Simulation summary

[PBE+U] B3BaCrO7 (#67): atomic volume = 9.8 A^3/atom
[PW91] Ge3Si (P3m1): atomic volume = 22.9 A^3/atom